Computed values

With PBEsol ΔSCF on r2SCAN+rVV10 geometries, we obtain for a surface Hf atom (bonded to 6 O, and to F of the adsorbate; 1.1 Å below the adsorbate-free surface's top heavy atom) beside reacted ClF3 (split into ClF2 (on Hf and O) and F (on Hf)) on hydroxylated monoclinic HfO2(001), with 7.6 bridging OH per nm² (coverage 0.95 per nm²) (remark: its lab check passed, but had no case like this; its calibration, in a metal, may not carry over; other products may be lower; less sure for a transition metal in a compound) an E_B(Hf 4f7/2) (adsorbate-free surface E_vac = 0, calibrated to one experimental line) of 21.63 eV.